First-principles data

formula, space group, system, theory, remark, result
SnPbSeTe, "P4/mmm, tetragonal", +3% strain applied along the [001] axis, DFT-PBE, -, atomic volume 32.7 Å³ per atom
VNbCB, "R3m, rhombohedral", -, DFT-PBE, without LO-TO splitting, maximum zone-center phonon frequency (no LO-TO splitting) 690 cm⁻¹
Sr2TiSnO6, "P4/mmm, tetragonal", under an applied pressure of 2.5 GPa, DFT-PBEsol, -, cell length a 5.596 Å; lattice parameter c 3.974 Å; density 5.841 g/cm3; mean nearest-neighbour distance 2.120 Å
Mg3Zn4S3Se4, "Imm2, orthorhombic", (001)-plane biaxial strain: -3%, DFT-PBEsol, -, electron effective mass 0.16 mₑ
GaSb3SeTe5, "Imm2, orthorhombic", -, DFT-PBEsol, -, atomic volume 28.7 Å³ per atom
CuMnVF6, "P42nm, tetragonal", -, DFT (LDA), doubtful: it includes the strain energy of another functional's geometry, E_f -2.23 eV/atom
ordered Hf0.5Ti0.5O2, "P-4m2, tetragonal", -, DFT-PBE, -, calculated minimum direct energy gap 2.508 eV
ordered Sn0.25Si0.75, "P-4m2, tetragonal", -, GFN1-xTB (tight binding), -, lowest Γ-point phonon frequency excluding acoustic modes (imaginary reported as negative) 74.01 cm⁻¹
MgCdCu2O4, "Pm, monoclinic", -, DFT (r2SCAN), -, electronic density of states near the Fermi level (within about 0.2 eV) 0.315 states/eV per atom; spin polarization ratio near the Fermi energy -99.82 %; maximum site-projected spin moment 0.683 Bohr magnetons
PtPdFe2, "C2/m, monoclinic", -, SevenNet-0 (machine-learned potential), -, G_VRH 54.82 GPa; Young's modulus (Voigt–Reuss–Hill average) 149.0 GPa; Poisson's ratio νH in the Hill approximation 0.359; longitudinal sound speed in the polycrystalline material 4.494 km/s; transverse elastic wave velocity in the polycrystal 2.107 km/s; Debye characteristic temperature from elastic data 293.8 K
YLuO3, "P3m1, trigonal", same cell size and shape as LaLuO3, DFT-PBE, -, calculated minimum direct energy gap 3.865 eV
LuGdIn2, "Fm-3m, cubic", -, MACE-MPA-0 (machine-learned potential), -, G_VRH 11.27 GPa; Young's modulus (Voigt–Reuss–Hill average) 31.71 GPa; elastic tensor component C11 57.83 GPa; elastic tensor component C12 56.69 GPa; elastic tensor component C44 34.84 GPa; Poisson's ratio νH in the Hill approximation 0.407